DFT results

Calculations on Li2TlPO4 (I-42m) (-0.5% uniaxial strain along [100]) with LAK yield a strain energy of 0.011 meV per atom and a longitudinal stress in uniaxial tension (+) or compression (−) of -0.153 GPa.
With PET-OMAD-S (machine-learned potential), we obtain for HfPd2Al (P4/mmm) an arithmetic mean of the Voigt and Reuss shear moduli of 42.98 GPa, a Young's modulus (Voigt–Reuss–Hill average) of 117.9 GPa, a highest Γ-point phonon frequency of the simulation cell of 280.2 cm-1, a relative total energy (Fm-3m phase taken as zero) of 48.41 meV per atom and a ν_VRH of 0.371.